[rev-vdW-DF2] Ru(0001) (clean surface), ordered monolayer of the phosphonic acid C7H9O3P (R-PO(OH)2 → RPO3H* + ½ H2, R = benzyl) (remark: not checked against measurements; a small difference, which magnifies errors): differential reaction energy per molecule from 3.17 to 3.97 molecules/nm² (negative = favorable) = -2.5 eV, differential reaction energy per molecule from 3.97 to 4.54 molecules/nm² (negative = favorable) = -0.8 eV
[ωB97X-D3(BJ)] gas-phase ligand-exchange reaction NbF5 + In(CH3)3 → Nb(CH3)F4 + In(CH3)2F: ΔS of reaction at 1 bar and 298 K = 5.6 J/(mol K), change in zero-point energy on reaction = 1.1 kJ mol⁻¹
[r²SCAN on HSE06 geometries] sinoite (disilicon dinitride oxide), N_O–O_N center, charge +1, spin 1/2, about C1 symmetry, nucleus: N with 2 Si at 1.66 to 1.70 Å, part of the defect and with the most spin (remark: in a test radical the isotropic part was over 25% off the all-electron value): a_iso(¹⁴N) = 48.4 MHz, dipolar hyperfine coupling T of ¹⁴N (A∥ = A_iso + 2T) = 36.1 MHz
[r²SCAN+rVV10] SiH2Cl2 adsorbed on bare monoclinic WO3(001), coverage 0.92 per nm², reacted: split into SiHCl2 (on O) and OH (with O from the surface, unbound), 1 Si-H bond opened (remark: not checked against measurements; other products may be lower): reactive adsorption energy relative to the gas-phase molecule (negative = exothermic) = -1.85 eV